Calculated properties

Crystal & System & Functional & Remark & Result \\
\hline
amorphous SiO2 with 4.1 OH per nm² & reaction Mo(CO)6 → Mo(CO)5* + CO at a full inhibitor layer of butyltrihydroxysilane (bound by Si(nBu)(OH)3 + H* → SiC4H11O2* + H2O; 2.8 per nm²), less one molecule per cell,, 1.45 nm² cell, gas at 10 Pa & transition-state theory on ωB97M-V//r2SCAN+rVV10 & not checked against measurements; an unconfirmed saddle; one patch of a glass that a learned potential made; the separated products may be too high; the slab has a lower form; with estimated vibrations & log10(r$_{net}$ / s⁻¹) per site at 150 °C, competing reactions neglected -6.9; log10(r$_{net}$ / s⁻¹) per site at 250 °C, competing reactions neglected -5.7; log10(r$_{net}$ / s⁻¹) per site at 350 °C, competing reactions neglected -4.9 \\
non-crystalline Si$_{3}$N$_{4}$ with 4.3 surface NH$_{2}$ and 4.3 surface NH per square nanometer & reaction [C6H4N3]* + HfCl4 → Cl* + [C6H4N3]HfCl3 at a full inhibitor layer of benzotriazole (bound by benzotriazole + NH2* → C6H4N3* + NH3; 3.4 per nm²), 1.16 nm² surface unit cell, gas-phase pressure of 10 Pa & transition-state theory on rev-vdW-DF2//r2SCAN+rVV10 & not checked against measurements; its edge-sharing tetrahedra may be unusually reactive; one patch of a glass that a learned potential made; the slab has a lower form; with estimated vibrations & log10(r$_{net}$ / s⁻¹) per site at 150 °C, competing reactions neglected -18.4; log10(r$_{net}$ / s⁻¹) per site at 250 °C, competing reactions neglected -15.3; log10(r$_{net}$ / s⁻¹) per site at 350 °C, competing reactions neglected -13.1 \\
clean tungsten (110) surface & reaction MoO2Cl2 → MoO2Cl* + Cl* at a full inhibitor layer of aniline (bound by aniline → C6H6N* + ½ H2; 2.0 per nm²), 1.48 nm² surface unit cell, gas-phase pressure of 10 Pa & transition-state theory on optB88-vdW//r2SCAN+rVV10 & not checked against measurements; an unconfirmed saddle; the product can fall back, so it assumes a further step that takes 1 s; with estimated vibrations & log10(r$_{net}$ / s⁻¹) per site at 250 °C, competing reactions neglected 3.6; log10(r$_{net}$ / s⁻¹) per site at 400 °C, competing reactions neglected 2.8; log10(r$_{net}$ / s⁻¹) per site at 550 °C, competing reactions neglected 2.3 \\
amorphous HfO2 with 6.7 OH per nm² & reaction Ru(cymene)(chd) → Ru(cymene)* + chd (Ru(cymene)(chd) = (1,3-cyclohexadiene)(p-cymene)ruthenium), 1.19 nm² cell, gas at 10 Pa & transition-state theory on optB88-vdW//r2SCAN+rVV10 & r2SCAN+rVV10 missed its lab check on sticking probabilities; a lower path may exist; crowded by its periodic images; one patch of a glass that a learned potential made; with estimated vibrations & log10(r$_{net}$ / s⁻¹) per site at 150 °C, competing reactions neglected -25.2; log10(r$_{net}$ / s⁻¹) per site at 250 °C, competing reactions neglected -18.4; log10(r$_{net}$ / s⁻¹) per site at 350 °C, competing reactions neglected -15.6; log10(r$_{net}$ / s⁻¹) per site at 450 °C, competing reactions neglected -13.8 \\
clean copper (111) surface & reaction Ru(EtCp)2 → C14H17Ru* + H* (by C-H scission; Ru(EtCp)2 = bis(ethylcyclopentadienyl)ruthenium) at a full inhibitor layer of ethanol (bound by EtOH → C2H5O* + ½ H2; 4.7 per nm²), less one molecule per cell,, 1.48 nm² surface unit cell, gas-phase pressure of 10 Pa & transition-state theory on rev-vdW-DF2//r2SCAN+rVV10 & not checked against measurements; an unconfirmed saddle; assumes that the H is carried off; the inhibitors move aside, over an unknown barrier; with estimated vibrations & log10(r$_{net}$ / s⁻¹) per site at 150 °C, competing reactions neglected -10.3; log10(r$_{net}$ / s⁻¹) per site at 250 °C, competing reactions neglected -8.5; log10(r$_{net}$ / s⁻¹) per site at 350 °C, competing reactions neglected -7.2 \\
clean ruthenium (0001) surface & reaction CCTBA → Co2(CO)6* + C6H10* (CCTBA = dicobalt hexacarbonyl tert-butylacetylene), 1.01 nm² surface unit cell, gas-phase pressure of 10 Pa & transition-state theory on r2SCAN+rVV10 & this method missed its lab check on sticking probabilities; a higher saddle may lie on the way; crowded by its periodic images; other bonds change too; the adsorbed molecule has a nearly broken bond; the product can fall back, so it assumes a further step that takes 1 s; the saddle covers only part of the step; the saddle may be that of another motion; with estimated vibrations & log10(r$_{net}$ / s⁻¹) per site at 150 °C, competing reactions neglected 3.0; log10(r$_{net}$ / s⁻¹) per site at 250 °C, competing reactions neglected 2.5; log10(r$_{net}$ / s⁻¹) per site at 350 °C, competing reactions neglected 2.2; log10(r$_{net}$ / s⁻¹) per site at 450 °C, competing reactions neglected 2.0 \\
amorphous Al$_{2}$O$_{3}$ with 7.2 OH/nm² & reaction O-H* + Mo(PhEt)2 → O-Mo(PhEt)(PhEt·H)* (Mo(PhEt)2 = bis(ethylbenzene)molybdenum) at a full inhibitor layer of butylphosphonic acid (bound by BuPO3H2 + OH* → PC4H10O3* + H2O; 5.4 per nm²), less one molecule per cell,, 1.11 nm² surface unit cell, gas-phase pressure of 10 Pa & transition-state theory on HSE06-D3(BJ)//r2SCAN+rVV10 & not checked against measurements; crowded by its periodic images; from a constrained structure, not a true saddle; one patch of a glass that a learned potential made; the final products' energy is unknown; the reference layer relaxed to a lower form; the slab has a lower form; with estimated vibrations & log10(r$_{net}$ / s⁻¹) per site at 150 °C, competing reactions neglected -97.7; log10(r$_{net}$ / s⁻¹) per site at 250 °C, competing reactions neglected -79.5; log10(r$_{net}$ / s⁻¹) per site at 350 °C, competing reactions neglected -67.1 \\
clean (100)-oriented TiN surface & reaction Ru(PhEt)(Et-chd) → Ru(PhEt)* + Et-chd* (Ru(PhEt)(Et-chd) = (1-ethyl-1,4-cyclohexadiene)(ethylbenzene)ruthenium) at a full inhibitor layer of ethanol (bound by EtOH → C2H5O* + ½ H2; 6.7 per nm²), less one molecule per cell,, 1.78 nm² surface unit cell, gas-phase pressure of 10 Pa & transition-state theory on rev-vdW-DF2//r2SCAN+rVV10 & not checked against measurements; from a constrained structure, not a true saddle; its electronic state is in doubt; the final products' energy is unknown; with estimated vibrations & log10(r$_{net}$ / s⁻¹) per site at 150 °C, competing reactions neglected -63.1; log10(r$_{net}$ / s⁻¹) per site at 250 °C, competing reactions neglected -51.3; log10(r$_{net}$ / s⁻¹) per site at 350 °C, competing reactions neglected -43.2 \\